Simulation summary

formula  system  functional  remark  result
the reaction NH3* → NH2* + H* on Mo(321) precovered with 7.2 Cl per nm²  1.11 nm² cell  RPBE//rev-vdW-DF2  -  forward barrier E<sub>a</sub>,fwd, referenced to the adsorbed reactant 1.20 eV; reverse activation barrier from the separately adsorbed products 1.60 eV; ΔE<sub>a</sub>,app (covered − clean), with gas-phase reference states 0.59 eV
reaction Ni(iPr-dad)2* → Ni(iPr-dad)* + iPr-dad* on Al-terminated NiAl(100)  iPr-dad: 1,4-diisopropyl-1,4-diazabutadiene  optB88-vdW//rev-vdW-DF2  the same calculation in rev-vdW-DF2 missed its lab check; the path may rise further; only an estimate, as no saddle converged  forward barrier E<sub>a</sub>,fwd, referenced to the adsorbed reactant 0.11 eV; saddle-point energy with respect to the gaseous reactant -2.80 eV
decomposition of SiCl<sub>2</sub>* to SiCl* + Cl* over silicon-terminated Mo<sub>3</sub>Si(110) with preadsorbed oxygen (11.8 atoms/nm²)  surface cell area 1.35 nm²  optB88-vdW//rev-vdW-DF2  the same calculation in rev-vdW-DF2 missed its lab check on clean surfaces' barriers; the surface itself rearranges; the layer rearranges into a higher form than its reference, and a lower one may exist; the layer has a lower arrangement that the search missed; the saddle has no imaginary mode on a rigid slab  forward barrier E<sub>a</sub>,fwd, referenced to the adsorbed reactant 0.46 eV
the reaction SiH3CH3* → CH3* + SiH3* on Ni/Si-terminated NiSi(111) precovered with 1.9 (Cp) per nm²  1.54 nm² cell  RPBE//rev-vdW-DF2  an adsorbed state may be short-lived; only an estimate, as no saddle converged  forward barrier E<sub>a</sub>,fwd, referenced to the adsorbed reactant 1.31 eV
the reaction SiH3Cl* → SiH3* + Cl* on Si-terminated NiSi2(111) precovered with 1.7 PF3 per nm²  1.15 nm² cell  rev-vdW-DF2  this method missed its lab check on clean surfaces' barriers; only an estimate, as no saddle converged  forward barrier E<sub>a</sub>,fwd, referenced to the adsorbed reactant 0.43 eV; ΔE<sub>a</sub>,app (covered − clean), with gas-phase reference states -0.14 eV
reaction AlH3(N(CH3)3)* → AlH2(N(CH3)3)* + H* on Rh(111) precovered with 1.3 hfac per nm²  1.57 nm² cell, hfac: hexafluoroacetylacetonate  RPBE//rev-vdW-DF2  it may split as it lands  forward barrier E<sub>a</sub>,fwd, referenced to the adsorbed reactant 0.08 eV
reaction iPr-amd* → CH3CH(CH3)NC(CH3)N* + CH3CHCH3* on Al/Cu-terminated θ-CuAl2(101)  iPr-amd: N,N'-diisopropylacetamidinate  optB88-vdW//rev-vdW-DF2  the same calculation in rev-vdW-DF2 missed its lab check  forward barrier E<sub>a</sub>,fwd, referenced to the adsorbed reactant 1.52 eV
reaction Ru(C2H5)Cp(CO)2* → RuCp(CO)2* + C2H5* on Ru(10-11)  -  rev-vdW-DF2  this method missed its lab check  forward barrier E<sub>a</sub>,fwd, referenced to the adsorbed reactant 0.97 eV
surface reaction CHCCCC_ads → CHCCC_ads + C<sub>ads</sub> at the Al/Ru-terminated (110) surface of RuAl  -  optB88-vdW//rev-vdW-DF2  the same calculation in rev-vdW-DF2 missed its lab check  forward barrier E<sub>a</sub>,fwd, referenced to the adsorbed reactant 1.05 eV
the reaction CHCH2NH2* → CCH2NH2* + H* on Co/Si-terminated CoSi2(110)  -  optB88-vdW//rev-vdW-DF2  the same calculation in rev-vdW-DF2 missed its lab check; a much lower path may exist  forward barrier E<sub>a</sub>,fwd, referenced to the adsorbed reactant 1.49 eV
the reaction Al(C2H5)2I* → Al(C2H5)2* + I* on Al/Cu-terminated η2-CuAl(001) (axes b < c < a)  -  optB88-vdW//rev-vdW-DF2  the same calculation in rev-vdW-DF2 missed its lab check; the saddle has no imaginary mode on a rigid slab  forward barrier E<sub>a</sub>,fwd, referenced to the adsorbed reactant 0.39 eV; saddle-point energy with respect to the gaseous reactant -1.59 eV
surface reaction SiCl<sub>4</sub>_ads → SiCl<sub>3</sub>_ads + Cl_ads on Ti<sub>5</sub>Si<sub>3</sub>(0001), Si/Ti termination  -  RPBE//rev-vdW-DF2  the program warned about an electronic state; the barrier may be too low, as DFT didn't follow the whole path  forward barrier E<sub>a</sub>,fwd, referenced to the adsorbed reactant 0.00 eV; saddle-point energy with respect to the gaseous reactant -0.93 eV
MoOI<sub>2</sub>(a) → MoI<sub>2</sub>(a) + O(a) on the Si-terminated (110) face of Mo<sub>5</sub>Si<sub>3</sub>  -  r2SCAN+rVV10//rev-vdW-DF2  the same calculation in rev-vdW-DF2 missed its lab check; the saddle has no imaginary mode on a rigid slab  forward barrier E<sub>a</sub>,fwd, referenced to the adsorbed reactant 0.42 eV
the reaction HCl* → Cl* + H* on Al/Rh-terminated RhAl(110) precovered with 6.9 Cl per nm²  1.01 nm² cell  r2SCAN+rVV10//rev-vdW-DF2  the same calculation in rev-vdW-DF2 missed its lab check on clean surfaces' barriers; an adsorbed state may be short-lived  forward barrier E<sub>a</sub>,fwd, referenced to the adsorbed reactant 0.30 eV
surface reaction AlCl2F* → AlClF* + Cl* on aluminum-terminated D023-ZrAl3(110)  -  r2SCAN+rVV10//rev-vdW-DF2  the same calculation in rev-vdW-DF2 missed its lab check  forward barrier E<sub>a</sub>,fwd, referenced to the adsorbed reactant 0.25 eV; saddle-point energy with respect to the gaseous reactant -2.22 eV
the reaction SiH2Cl2* → SiH2Cl* + Cl* on Si-terminated MnP-type RhSi(011) (axes b < a < c) precovered with 8.8 Cl per nm²  1.58 nm² cell  r2SCAN+rVV10//rev-vdW-DF2  the same calculation in rev-vdW-DF2 missed its lab check on clean surfaces' barriers  forward barrier E<sub>a</sub>,fwd, referenced to the adsorbed reactant 1.86 eV; saddle-point energy with respect to the gaseous reactant 1.51 eV
reaction Zr(cyclo[CCHCHCHCH])CpCl2* → ZrCpCl2* + cyclo[CCHCHCHCH]* on Si-terminated ZrSi2(021) (axes c < a < b)  -  rev-vdW-DF2  this method missed its lab check; the saddle has no imaginary mode on a rigid slab; the barrier may be too low, as DFT didn't follow the whole path; DFT didn't follow the whole path  forward barrier E<sub>a</sub>,fwd, referenced to the adsorbed reactant 1.37 eV
the reaction CH3CH2OH* → CH3CHOH* + H* on Ir(111) precovered with 1.9 (Cp) per nm²  1.61 nm² cell  RPBE//rev-vdW-DF2  the layer has a lower arrangement that the search missed; the reactant is unbound in this method, so this means little  forward barrier E<sub>a</sub>,fwd, referenced to the adsorbed reactant 0.70 eV
decomposition of Si<sub>3</sub>H<sub>8</sub>* to SiH<sub>3</sub>SiH<sub>2</sub>* + SiH<sub>3</sub>* on CH<sub>2</sub>CHCH<sub>2</sub>-covered Co/Si-terminated CoSi(100) at 3.4 CH<sub>2</sub>CHCH<sub>2</sub>/nm²  surface cell area 1.17 nm²  rev-vdW-DF2  this method missed its lab check on clean surfaces' barriers; the layer rearranges into a higher form than its reference, and a lower one may exist; it may split as it lands; the barrier may be far too high, as the path may not begin at the reactant's lowest pose; a lower path, on which other bonds change too, may exist  forward barrier E<sub>a</sub>,fwd, referenced to the adsorbed reactant 2.32 eV
dissociation of adsorbed SiH<sub>3</sub>SiH<sub>2</sub>SiH<sub>2</sub> to adsorbed SiH<sub>3</sub>SiH<sub>2</sub> and SiH<sub>2</sub> on Si-terminated HfSi(210) (lattice constants b < c < a)  -  rev-vdW-DF2  this method missed its lab check; an adsorbate has partly split; the saddle has no imaginary mode on a rigid slab  forward barrier E<sub>a</sub>,fwd, referenced to the adsorbed reactant 0.22 eV
the reaction AlH3(N(CH3)3)* → AlH2(N(CH3)3)* + H* on Al-terminated Al3Ta(110) precovered with 5.7 I per nm²  1.4 nm² cell  optB88-vdW//rev-vdW-DF2  the same calculation in rev-vdW-DF2 missed its lab check on clean surfaces' barriers; the layer rearranges into a higher form than its reference, and a lower one may exist; an adsorbed state may be short-lived  forward barrier E<sub>a</sub>,fwd, referenced to the adsorbed reactant 0.36 eV
MoSi<sub>2</sub>(112) surface reaction MoI<sub>4</sub>* → MoI<sub>3</sub>* + I* (tetragonal structure, Si-terminated slab, 16.9 at./nm² of preadsorbed Si)  surface cell area 1.24 nm²  rev-vdW-DF2  this method missed its lab check on clean surfaces' barriers; the surface itself rearranges; the layer rearranges into a lower form than its reference; the layer has a lower arrangement that the search missed; counts from the reactant's rearranged layer  forward barrier E<sub>a</sub>,fwd, referenced to the adsorbed reactant 0.28 eV
TiSi<sub>2</sub>(111) surface reaction Si<sub>2</sub>H<sub>6</sub>* → SiH<sub>3</sub>SiH<sub>2</sub>* + H* (C54 structure, Si-terminated slab, 15.4 at./nm² of preadsorbed F)  surface cell area 1.36 nm²  r2SCAN+rVV10//rev-vdW-DF2  the same calculation in rev-vdW-DF2 missed its lab check on clean surfaces' barriers; the surface itself rearranges; the layer rearranges into a lower form than its reference; it may split as it lands; the layer has a lower arrangement that the search missed; counts from the reactant's rearranged layer; the top may be too high, as its layer is in a higher form than the reactant's; may include a further rebuilding of the surface  forward barrier E<sub>a</sub>,fwd, referenced to the adsorbed reactant 1.48 eV
decomposition of surface-bound SiF<sub>4</sub> to surface-bound SiF<sub>3</sub> and F on Si-terminated PtSi(011) (b < a < c) bearing an Si precoverage of 10.1 per nm²  surface cell area 1.58 nm²  RPBE//rev-vdW-DF2  the reactant is unbound in this method, so this means little  forward barrier E<sub>a</sub>,fwd, referenced to the adsorbed reactant 1.05 eV
CH<sub>3</sub>CH(CH<sub>2</sub>)CH<sub>3</sub> loss from adsorbed Al(CH<sub>3</sub>CH(CH<sub>2</sub>)CH<sub>3</sub>)(Cp) to give Al(Cp)* + CH<sub>3</sub>CH(CH<sub>2</sub>)CH<sub>3</sub>* on Al-terminated Ni<sub>2</sub>Al<sub>3</sub>(10-11)  -  RPBE//rev-vdW-DF2  -  forward barrier E<sub>a</sub>,fwd, referenced to the adsorbed reactant 0.43 eV